First-principles data

With DFT (r2SCAN), we obtain for PtGeSe (P21/c) a mean Bader charge (Pt) of -0.45 e, a mean Bader charge (Ge) of 0.80 e and a mean Bader charge (Se) of -0.36 e. With r2SCAN+rVV10, we obtain for B₃S₃Br₃ (P2₁/c) a mean Bader charge (B) of 1.77 e, a mean Bader charge (S) of -1.20 e and a mean Bader charge (Br) of -0.57 e. Calculations on ZrPd₂Au₂ (C2/m) with DFT (r2SCAN) yield a mean Bader charge (Zr) of 1.85 e, a mean Bader charge (Pd) of -0.38 e and a mean Bader charge (Au) of -0.55 e. Calculations on GaCrWO₆ (P4₂nm) with r2SCAN+U yield a mean Bader charge (Ga) of 2.06 e, a mean Bader charge (Cr) of 1.93 e, a mean Bader charge (W) of 3.26 e and a mean Bader charge (O) of -1.21 e. Calculations on TaFe₄Sn (F4̄3m) with DFT (r2SCAN) yield a mean Bader charge (Ta) of 0.89 e, a mean Bader charge (Fe) of -0.20 e and a mean Bader charge (Sn) of -0.08 e. Calculations on Mg(H₂SO₄)₂(HSO₄)₂ (P2₁/c) with r2SCAN+rVV10 yield a mean Bader charge (Mg) of 1.80 e, a mean Bader charge (H) of 0.68 e, a mean Bader charge (S) of 4.09 e and a mean Bader charge (O) of -1.39 e. With r2SCAN+rVV10, we obtain for KBa₂PaS₅ (Immm) a mean Bader charge (K) of 0.88 e, a mean Bader charge (Ba) of 1.49 e, a mean Bader charge (Pa) of 2.33 e and a mean Bader charge (S) of -1.24 e. With DFT (r2SCAN), we obtain for Ba₂InTeO₆ (Fm3̄m) a mean Bader charge (Ba) of 1.60 e, a mean Bader charge (In) of 1.89 e, a mean Bader charge (Te) of 2.88 e and a mean Bader charge (O) of -1.33 e.